DFT results

* O₂ on clean Cu(100), molecular adsorption, coverage 0.99 nm⁻²: RPBE shortest O-Cu bond length between adsorbate and surface 1.99 Å